Al8SbAs7 in F-43m, cubic, aluminum-site iridium, ordered alloy, 16e site, 3 As + 1 Sb neighbours at a mean 2.49 Å | HSE06 hybrid DFT | distance between Ir and its nearest neighbor As in the +2 charge state: 2.38 Å | iridium displacement from the lattice site in the +2 charge state: 0.07 Å | distance between Ir and its nearest neighbor As in the +1 charge state: 2.39 Å | iridium displacement from the lattice site in the +1 charge state: 0.10 Å | distance between Ir and its nearest neighbor As in the 0 charge state: 2.39 Å | iridium displacement from the lattice site in the 0 charge state: 0.24 Å